[r2SCAN meta-GGA] CoSi2 [Fm-3m, no. 225], Mo interstitial defect (Mo_{i}) (remark: not checked against measurements): solution energy (against bulk Mo) = 0.33 eV
[PBEsol on rescaled r²SCAN geometries] AlNi [Pm-3m, no. 221], one C atom captured by the Ni monovacancy, C coordinated by 1 Ni and 4 Al, vacancy formation energy included, C from CH4 releasing H2, removed Ni referenced to elemental Ni (remark: not checked against measurements): solution energy (without zero-point energy) = 5.06 eV, solution energy (with zero-point energy from r2SCAN) = 4.51 eV
[r2SCAN meta-GGA] NiSi [Pnma, no. 62], one H atom captured by the Si monovacancy, H neighboring 3 Ni, incl. Si vacancy formation, μ_H from H2(g), μ_Si from pure Si (remark: not checked against measurements): solution energy (without zero-point energy) = 1.43 eV, solution energy (with zero-point energy) = 1.46 eV
[optB86b-vdW on r²SCAN geometries] Si2Ti [Fddd, no. 70], Fe interstitial defect (Fe_{i}) (remark: not checked against measurements): solution energy (against bulk Fe) = 1.19 eV
[r2SCAN meta-GGA] NW [Pm-3m, no. 221], substitutional Mn impurity at the N site (Mn_{N}), Δμi ≤ 0 and vacancy E_f ≥ 0 as the only bounds on the rich limits, no limits from other compounds (remark: not checked against measurements): solution energy (W-rich, Mn from bulk Mn) = 0.82 eV, solution energy (N-rich, Mn from bulk Mn) = 1.78 eV
[optB86b-vdW on r²SCAN geometries] HfN [Fm-3m, no. 225], substitutional Al impurity at the Hf site (Al_{Hf}) (remark: not checked against measurements): solution energy (against bulk Al and bulk Hf) = 2.10 eV
[PBEsol on r²SCAN geometries] C2SiTi3 [P6_3/mmc, no. 194], substitutional Cu impurity at the C site (Cu_{C}) (remark: not checked against measurements): solution energy (against bulk Cu and diamond) = 4.79 eV
[r²SCAN+rVV10 on r²SCAN geometries] extra lanthanum atom in sp² amorphous BN, q = +1, midgap Fermi level, mean over the most stable site in each supercell (remark: not checked against measurements; the glass is a bond-switching model; the glass settled further in some cells): solution energy (against bulk La) = -3.45 eV, solution energy (against a free La atom) = -7.66 eV
[r²SCAN+rVV10] hydrogenated amorphous silicon, with 10% H (modelled as H12Si108), one triplet O2 molecule, at one cell's lowest site, centred 2.39 Å from the nearest atom of the undisturbed glass, closest contact O to H 2.43 Å (remark: not checked against measurements; a learned potential made the glass; the search can miss sites where the gas takes an electron or reacts; for the intact gas, which may also react with the glass): solution energy (from the free gas, negative if bound) = -0.15 eV, zero-point correction to the solution energy = 0.02 eV
[r2SCAN meta-GGA] CTa [Fm-3m, no. 225], Pt interstitial defect (Pt_{i}) (remark: not checked against measurements; it pushes an atom of C off its site): solution energy (against bulk Pt) = 8.72 eV
[PBE0-D3(BJ) on r²SCAN+rVV10 geometries] vitreous Si4O5N2, one Ar atom, guest in the most stable position of one cell, its centre 2.66 Å from the nearest atom of the empty glass, nearest guest–host pair Ar–O at 2.81 Å (remark: not checked against measurements; a learned potential made the glass): solution energy (from the free gas, negative if bound) = 0.04 eV
[rev-vdW-DF2 on r²SCAN+rVV10 geometries] vitreous Nb2O5, one He atom, guest in the most stable position of one cell, its centre 2.65 Å from the nearest atom of the empty glass, nearest guest–host pair He–O at 2.68 Å (remark: not checked against measurements; a learned potential made the glass): solution energy (from the free gas, negative if bound) = 0.01 eV